Simulation summary

WC run on RhTa4 (space group I4/m, No. 87) finished: DOS within ~0.2 eV of E_F = 0.695 states/eV per atom